Simulation summary

We ran B2GP-PLYP-D3(BJ)//ωB97X-D3(BJ) on the gas-phase dissociative electron attachment e⁻ + CF2=CFCH=CH2 → C2F3⁻ + C2H3 (parent molecule: 1,1,2-trifluoro-1,3-butadiene) (remark: not checked against measurements) and found that its thermodynamic threshold (T = 0 K) is 3.03 eV. We ran r2SCAN on an O atom (bonded to 2 In and 1 Zn; to 3 In without the defect; 3.31 Å from the defect) at interstitial H (charge -1; as a hydroxyl; nearest metals Ga at 2.5 Å, Zn at 2.7 Å, In at 2.8 Å, In at 3.1 Å and In at 3.1 Å) in amorphous InGaZnO4 of low density (4.75 g/cm³) (remark: such values missed their lab check; a learned potential made the glass; metals trap two of the electrons, and in HSE06 such forms are almost never as stable as charge +1; includes a lasting rearrangement of the glass) and found that its C_Q (e²qQ/h) of ¹⁷O is 4.18 MHz and its quadrupolar asymmetry parameter η_Q is 0.68. We ran r2SCAN on r2SCAN+rVV10 geometries on a C atom (in C2H5S; bonded to 2 H, C and S) of reacted EtSH (split into C2H5S (on Ta) and H (on Ta)) on clean Ta(110) (at a coverage of 0.81/nm²) (remark: other products may be lower) and found that its Q_Bader of C (ground state) is -0.15 e, its C Bader charge (core-hole state, incl. hole charge) is -1.09 e and its increase in the adsorbate's Bader electron population with the core hole (an overestimate of the charge transfer) is 0.71. We ran r2SCAN on 3C-SiC (space group F-43m) doped with 1.8×10²¹ cm⁻³ Ga occupying 3.7% of the Si sites (neutral dopants in a periodic supercell, undoped r2SCAN lattice parameters, without SOC) (remark: not checked against measurements) and found that its VBM position above E_F in the charged, jellium-compensated undoped cell with the same hole count is 0.179 eV.